Simulation summary

With r2SCAN + spin-orbit coupling, we obtain for Y2FeIn8 (P4/mmm) an orbital moments (spins along c, Fe) of 0.073 μB and an orbital moments (spins along a, Fe) of 0.082 μB. With r2SCAN+rVV10 shifted to the HSE06 gap, we obtain for Ag(C8H6ON4S)(PF6) (Cm) a calculated onset above band gap of 0.02 eV, an onset of direct absorption at 10 per μm of 4.72 eV, a direct absorption at 589 nm of 0.00 per μm and an efficiency of an ideal solar cell 0.5 μm thick by direct absorption of 8.3 %. With r2SCAN+rVV10, we obtain for BaY2PdSe4 (Cmcm) a mean Bader basin volume (Ba) of 26.1 Å³, a mean Bader basin volume (Y) of 15.3 Å³, a mean Bader basin volume (Pd) of 21.0 Å³ and a mean Bader basin volume (Se) of 32.0 Å³. Calculations on C5H9NO (P2_1/c) with r2SCAN+rVV10 yield a mean Bader basin volume (C) of 8.0 Å³, a mean Bader basin volume (H) of 5.9 Å³, a mean Bader basin volume (O) of 17.2 Å³ and a mean Bader basin volume (N) of 10.8 Å³. With r2SCAN+rVV10, we obtain for Cs4LaCe3Se8 (R-3m) a mean Bader charge (Cs) of 0.77 e, a mean Bader charge (La) of 1.86 e, a mean Bader charge (Ce) of 1.82 e and a mean Bader charge (Se) of -1.30 e. Calculations on La9In2Sn (P4/mmm) with r2SCAN yield a bulk modulus of 38 GPa. With r2SCAN, we obtain for tin-119 Mössbauer spectra of YSn4 (Imma) a mean isomer shift against CaSnO3 or SnO2 of 2.47 mm/s. With r2SCAN, we obtain for bytízite (Cu3SbSe3) a bulk over shear modulus of 2.67, a longitudinal sound speed of 3.72 km/s, a transverse sound speed of 1.86 km/s, a mean sound speed of 2.09 km/s, a Debye temperature of 226 K and a minimum lattice thermal conductivity of 0.55 W/(m K).